Within r2SCAN+rVV10, the band of the bend of OH bonded to Si (mixed with the motion of the slab's own bonds; 4 modes per cell) on Si(100)-2×1 saturated with one OH and one H per dimer (OH groups aligned on one side of the row) (cell covering 1.2 square nanometres) (remark: not checked against measurements; this method's intensities are noisy on Si and Ge, and weak ones by twofold or more) is found to have an infrared intensity (per cell, field normal to the surface) of 72 km/mol.
Within DFT (PBEsol), the band of the torsion of OH bonded to Si (one mode per cell) at the reacting site after the step O-SiH3* + H2O → O-SiH2(OH)* + H2 (earlier: SiH3(NiPr2) binds at O-H and loses NiPr2 as HNiPr2) on α-cristobalite SiO2(101) with 4.9 single silanols per nm² (1.6 nm² cell) (remark: not checked against measurements; the product may have lower forms; less sure, as it couples to atoms that were held; rough, from few k-points) is found to have an infrared intensity (per cell, summed over both in-plane directions) of 18 km/mol.
The band of the N-H stretch of hydrogen-bonded NH bonded to two Si (the lower in wavenumber of 2 such; one mode per cell) at the reacting site after the step N-H* + SiH2I2 → N-SiH2I* + HI on β-Si3N4(0001) with NH2 and NH coverages of 6.0 and 6.0 nm⁻² (cell covering 1.5 square nanometres) was studied in DFT (PBEsol) (remark: not checked against measurements; the product may have lower forms; rough, from few k-points), where its infrared intensity (per cell, summed over both in-plane directions) equals 1900 km/mol.
Within DFT (PBEsol), the band of the O-H stretch of OH bonded to Hf (3 modes per cell) on hydroxylated (-111)-oriented monoclinic HfO2 surface with 2.3 × 10¹⁴ terminal and 2.3 × 10¹⁴ bridging OH per cm² (cell covering 1.3 square nanometres) (remark: not checked against measurements) is found to have an infrared intensity (per cell, field normal to the surface) of 32 km/mol.